Computed values

Crystal, Space group, Case, Functional, Remark, Result, measured
ordered Ge0.5Si4.5C, "Pmm2, no. 25", [100] axis strained uniaxially by +0.8%, r²SCAN, without LO-TO splitting, highest optical phonon frequency at Γ 626 1/cm, -
ordered In0.75Ga0.25Se0.25S0.75, "Pm, no. 6", -, r²SCAN, -, V/N 24.7 Å³ per atom, -
manganese disilicide, "P4/mmm, no. 123", -, OFR2, -, density of states N(E) averaged over approximately E_F ± 0.2 eV 0.565 states/eV per atom; mean carrier speed at the Fermi energy 2.216 10⁵ m/s; spin polarization P close to the Fermi level -67.50 %; largest local magnetic moment (spin contribution) 0.682 Bohr magnetons, -
Pd3Sc2Mg, "P4/mmm, no. 123", at p = 10 GPa, HSE06, without LO-TO splitting, highest optical phonon frequency at Γ 319 1/cm, -
InCu3Pd2, "P-62m, no. 189", -, PBEsol, -, resistivity ρ at 300 K 5.3 micro-ohm cm, -
L12 Pd3Pt, "Pm-3m, no. 221", -, mBEEF, -, V/N 14.6 Å³ per atom, -
ZrIn3Sc3Se8, "R-3m, no. 166", -, HSE06, -, calculated min. direct gap 0.495 eV, -
ordered LuAl0.5Ga0.5WO6, "P-3, no. 147", -, r²SCAN, without LO-TO splitting, highest optical phonon frequency at Γ 932 1/cm, -
MgRh2NiC, P4/mmm, "-2.4% biaxial strain in the (110) plane, other dimensions held", WC, -, density of states N(E) averaged over approximately E_F ± 0.2 eV 0.259 states/eV per atom; total energy per atom referenced to zero strain 22.69 meV per atom; avg. in-plane stress (+ = tension) -12.81 GPa, -
Zr4C2SbP, "P-6m2, no. 187", -, HSE06, -, frequency of the lowest Γ-point optical mode (negative values denote imaginary frequencies) 85.75 1/cm, -
magnesium orthotitanate, "Pbam, no. 55", -, rigid-ion Morse (force field), -, V/N 10.4 Å³ per atom, -
germanium disulfide, "I-42d, no. 122", -, r²SCAN, -, a 5.659 Å; c 9.031 Å; density 3.140 g/cm^3; mean NN distance 2.227 Å; shortest Ge–X distance (X in the first shell) 2.227 Å; maximum first-shell bond length around germanium 2.227 Å, "a = 5.48, c = 9.14 Å (II); GeS2 (phase not stated): density 2.9 g/cm³"
ScCaSe2, "P4/mmm, no. 123", -, LDA, without LO-TO splitting, highest optical phonon frequency at Γ 278 1/cm, -
Cu2AgRh, "Pmm2, no. 25", -, PBEsol, -, "density of states N(E) averaged over approximately E_F ± 0.2 eV 0.788 states/eV per atom; mean carrier speed at the Fermi energy 3.376 10⁵ m/s; G_H 49.50 GPa; Hill Young's modulus E_H 135.7 GPa; orientationally averaged unscreened plasma frequency 5.255 eV; bulk resistivity × MFP, directional mean 8.369 10⁻¹⁶ Ω m²", -
Y4Si2N, "I4/mmm, no. 139", -, LDA, -, calculated E_gap 0.00 eV, -
Al2ScYN4, "R3m, no. 160", -, r²SCAN, -, average electron effective mass 0.35 mₑ, -
TlCs4I4Cl, "I4, no. 79", [100] axis strained uniaxially by -0.8%, MGGAC, -, calculated E_gap 4.40 eV, -
Mg3Cu2In, P4/mmm, -, MACE-MPA-0 (machine-learned potential), -, c44 27.43 GPa; ν_H 0.296; polycrystalline longitudinal sound velocity 4.076 km s⁻¹; transverse wave speed c_T in a polycrystalline solid 2.195 km s⁻¹; elastic Debye temperature θ_D 277.9 K, -
WTa4, "R-3m, no. 166", -, PBEsol, without LO-TO splitting, highest optical phonon frequency at Γ 175 1/cm, -
GdKTe2, "R-3m, no. 166", "uniaxially strained by +1.6% along [0001], zero transverse strain", HSE06, -, magnetization M 1.75 μB per atom, -
ordered ScGa0.5Al1.5P3, "P31m, no. 157", -, LDA, -, reciprocal of the direction-averaged inverse hole effective mass 3.196 mₑ, -
Cs2KCo3Se6, C2/m, -2.4% biaxial strain in the (100) plane, B1WC, -, calculated E_gap 1.49 eV, -
LaZn4Si3, P4/mmm, -, PET-OMat-S (machine-learned potential), -, frequency of the lowest Γ-point optical mode (negative values denote imaginary frequencies) 57.83 1/cm, -
BeInAlSe2S2, C2, -, r²SCAN, -, average electron effective mass 0.25 mₑ, -